Computed values

Formula; Symmetry; Case; Theory; Remark; Result
amorphous In-Ga-Zn oxide (In:Ga:Zn = 1:4:1); -; "O atom (neighbours Ga at 1.83 Å (which has 4 O), Ga at 1.92 Å (5 O), In at 2.12 Å (6 O); 3.65 Å from the defect) at an O vacancy (charge 0; the missing O was bonded to 1 In and 2 Ga; nearest metals In at 1.2 Å, Ga at 1.6 Å, Ga at 3.2 Å, Ga at 3.3 Å and Ga at 3.4 Å)"; r2SCAN meta-GGA; "not checked against measurements; a learned potential made the glass; includes a lasting rearrangement of the glass; with the core hole its sign may differ"; "O 1s BE shift (initial state only) vs. mean O BE of the defect-free film 0.20 eV; defect-induced initial-state shift in the O 1s binding energy of the same atom 0.80 eV"
(101) surface of α-cristobalite SiO₂ with a single-silanol density of 4.9 nm⁻²; -; "O atom (in CH3O3Zn; bonded to C, O and Zn) of the adsorbed product of the step O-ZnMe* + O3 → O-Zn(OOOMe)* (earlier: ZnMe2 binds at O-H and loses Me as CH4), coverage 0.61 × 10¹⁴ cm⁻²"; PBEsol ΔSCF on r²SCAN+rVV10 geometries; "not checked against measurements; the product may have lower forms; less sure, as electrons probably drifted into a level that the hole pulls down"; O 1s binding energy shift relative to O bonded to O in gas-phase O₃ -1.90 eV
amorphous mixed oxide of indium, gallium and zinc in the atomic proportions 1:1:4; -; "O atom (bonded to 1 In and 3 Zn; 3.47 Å from the defect) at an O vacancy (charge 0; the missing O was bonded to 3 Zn; nearest metals Zn at 1.6 Å, Zn at 1.7 Å, Zn at 2.1 Å, Zn at 3.0 Å and Zn at 3.0 Å)"; LAK on r²SCAN geometries; "such values missed their lab check; a learned potential made the glass"; C_Q(¹⁷O) 2.17 MHz
single Re atom adsorbed on Au(111); -; -; transition-state theory on RPBE with r²SCAN+rVV10's prefactor; the same calculation in r2SCAN+rVV10 missed its lab check on barriers; "jump rate per path along the easiest diffusion direction at 25 °C 3.5e+10 s⁻¹; jump rate per path along the easiest diffusion direction at 100 °C 7.9e+10 s⁻¹"
amorphous InGaZnO₄ network; -; reaction Ga-O + NH3 → Ga-NH2 + H-O of one molecule with one Ga-O bond, one representative site: d(Ga–O) = 1.84 Å, attacked Ga neighbors 4 O, leaving O neighbors 2 Ga + 1 Zn, ∠Ga–O–X = 118°, 122° from this bond; transition-state theory on r²SCAN+rVV10; "not checked against measurements; a learned potential made the glass; other bonds change too; may be several orders of magnitude too high; the search is unsure in glasses with a metal; includes the molecule's move from another atom, where it may react more easily; rough, as the saddle's unstable mode wasn't resolved; the attacked bond doesn't fully break; no tunnelling or back reaction"; log10(k/s⁻¹) at 25 °C, with the molecule already next to the bond -15.9
a free-standing (10-10) film of 8 cation layers cut from hexagonal (P-3m1) La2O3; -; indexed on a 3.9 × 3.9 × 6.1 Å cell, bare; r²SCAN+rVV10; "not checked against measurements; the k-mesh can miss a band edge"; "ionisation potential referenced to the higher of the two faces' vacuum levels 4.98 eV; ionization energy of the surface with the lower vacuum level 4.94 eV; electron affinity χ on the side with the higher vacuum level 1.67 eV; electron affinity (EA) on the lower-vacuum-level side 1.63 eV; calculated band gap E_g (counting any surface states) 3.3 eV"
zinc-blende gallium monophosphide; -; sulfur replacing phosphorus next to zinc replacing gallium (S_P–Zn_Ga), charge 0, atom: S with 3 Ga at 2.40 to 2.41 Å and 1 Zn at 2.49 Å, part of the defect; r²SCAN ΔSCF; "such values missed their lab check, which had only other elements; one k-point can split like atoms by about 0.3 eV"; "ΔE_B(S 2p) relative to S_P (q = +1) -0.49 eV; initial-state contribution to the S 2p core-level shift relative to substitutional S on the P site in charge state +1 -0.55 eV; core-hole screening contribution to the S 2p binding-energy shift with respect to substitutional S_P with charge +1 0.06 eV"
tetragonal NbAl₃ (niobium trialuminide); I4/mmm; diffusion of interstitial nitrogen, along the fastest diffusion direction, in the (001) plane; PBEsol + harmonic transition-state theory on rescaled r²SCAN geometries and vibrations; not checked against measurements; "log₁₀[D(100 °C)/(m² s⁻¹)] -23.8; log₁₀[D(400 °C)/(m² s⁻¹)] -15.8; log₁₀[D(800 °C)/(m² s⁻¹)] -12.0; diffusion activation energy Q (from the slope of the Arrhenius plot at 400 °C) 1.34 eV; log10 of the diffusion pre-exponential factor D_0 (m²/s) at 400 °C -5.7"